First-principles data

At the HSE06 + SOC level, hole transport in BaLaAuTe<sub>2</sub>Se (No. 63) shows a maximum PF/τ at 300 K with a Seebeck coefficient of at least 100 μV/K in magnitude of 3.3 ×10¹⁰ W/(m K² s).
According to HSE06 + SOC, hole transport in BeSnAsP (No. 24) has a maximum PF/τ at 300 K with a Seebeck coefficient of at least 100 μV/K in magnitude of 5.7 ×10¹⁰ W/(m K² s) and a maximum PF/τ at 600 K with a Seebeck coefficient of at least 100 μV/K in magnitude of 27 ×10¹⁰ W/(m K² s).